compound & system & theory & remark & result \\
\hline
sinoite (Si2N2O) & missing O atom, charge -1, spin 1/2, about C1 symmetry, nucleus: N with 3 Si at 1.71 to 1.84 Å, 1.84 Å from the atom with the most spin & HSE06 & - & p-projected spin magnetization within the atom's PAW sphere 0.015 electrons \\
gas-phase electron-impact dissociative ionization e + CBrI → CI⁺ + Br + 2e & - & r2SCAN-D4//ωB97X-D3(BJ) & - & 0 K thermochemical threshold energy 11.52 eV \\
Si0.5Ge0.5(100)-(2×1), with one H on each dimer atom, then modified (H replaced by F: 6.5 per nm²) & recoil ejection of SiF3 from the surface, 3.594 eV center-of-mass recoil of SiF3 along the outward normal, with its Si atom 0.98 Å below the highest atom and 1 Si-Ge bond to the substrate, cell area 1.22 nm², T = 0 K, one trajectory & r2SCAN molecular dynamics & - & potential energy change ΔV at 20.82 fs along the trajectory 0.72 eV; potential energy change ΔV at 40.43 fs along the trajectory 1.52 eV; potential energy change ΔV at 69.85 fs along the trajectory 2.30 eV; potential energy change ΔV at 112.35 fs along the trajectory 2.94 eV; potential energy change ΔV at 184.27 fs along the trajectory 3.20 eV \\
gas-phase protolysis Rh(C2H4)2Cp + CH3OH → Rh(C2H4)2(CH3O) + CpH & - & PBE0-D3(BJ)//ωB97X-D3(BJ) & the same calculation in ωB97M-V missed its lab check on transition metals' reaction enthalpies & reaction enthalpy ΔHr (298 K) 166.9 kJ mol⁻¹ \\
a free-standing (110) film of 4 cation layers cut from tetragonal (P42/nmc) HfO2 & indexed on a 3.6 × 3.6 × 5.2 Å cell, with 2 H2O taken up on each face per 26 Å² cell & r2SCAN+rVV10 & not checked against measurements & bond length averaged over cation layer 1 as counted from each of the two surfaces 2.182 Å; bond length averaged over cation layer 2 as counted from each of the two surfaces 2.126 Å \\
[Zn(OH)2(H2O)3] in aqueous solution & distorted trigonal bipyramidal, singlet & ωB97M-V/SMD//B3LYP-D4 with no outer waters & - & Zn charge in Knizia's intrinsic atomic orbital scheme 1.54 e; mean net charge per inner-sphere water molecule in the intrinsic atomic orbital basis 0.05 e; mean q_IAO per OH ligand -0.84 e; IAO charge on the most positive H 0.431 e \\
CHOH on the (111) surface of iridium & - & rev-vdW-DF2 & this method missed its lab check & formation energy relative to CH4(g), H2O(g) and H2(g) 0.93 eV \\
amorphous SiO2 with 4.1 OH per nm² & reaction [C5H13O2Si]* + Mo(CO)6 → [C5H13O2Si]Mo(CO)5* + CO at a full inhibitor layer of trimethoxy(propyl)silane (bound by Si(nPr)(OMe)3 + H* → SiC5H13O2* + CH4O; 2.8 per nm²), 1.45 nm² cell, gas at 10 Pa & transition-state theory on optB88-vdW//r2SCAN+rVV10 & not checked against measurements; one patch of a glass that a learned potential made; the slab has a lower form; with estimated vibrations & activation energy of the reaction from the adsorbed state, from the local Arrhenius slope at 250 °C 1.58 eV; log10(k/s⁻¹) from the adsorbed state at 250 °C -3.1; log10 of the backward rate constant (s⁻¹) at 250 °C 10.3; decadic logarithm of the reaction probability per incident molecule at 250 °C -14.4 \\
an isolated pair of neutral Cs and La atoms & lowest electronic state found, relative to the separate atoms & scalar-relativistic MP2 & not checked against measurements; less sure, as one determinant describes the pair poorly & energy relative to the separated atoms at R = 2.8 Å 0.634 eV \\
slab model of the monoclinic ZrO2 (-111) surface (P21/c, free-standing, 5 cation layers) & 1x2 slab supercell without adsorbates & r2SCAN on r2SCAN+rVV10 geometries & not checked against measurements & γ_surf (mean of both faces) 1.1 J m-2; E − E(bulk monoclinic P21/c) 315.6 meV per cation; magnitude of the vacuum-level offset between the two faces 0.00 eV \\
removal of one chlorine atom from an isolated B(SiCl3)Cl2 molecule to leave B(SiCl3)Cl & - & B2GP-PLYP-D3(BJ)//ωB97X-D3(BJ) & not checked against measurements & bond dissociation energy at 0 K 5.02 eV \\
cleavage of the Si–N bond of the silicon nitride cluster model Si(NH2)F2-NHSiH3 by H3PO4 in aqueous solution & 3 extra explicit H2O, [etchant] = 1 M, associative pathway & r2SCAN-D4/SMD//B3LYP-D4 & this method missed its lab check; probably overstates the barrier, as another protonated group would leave first; ωB97M-V's Si-N barriers are far below those from measured etch rates & effective activation Gibbs energy at 25 °C (maximum rise above the lowest preceding minimum, reactants included) 39.3 kJ mol⁻¹; log10(k_Eyring/s⁻¹) per bond at 25 °C with 1 mol/L etchant 5.9 \\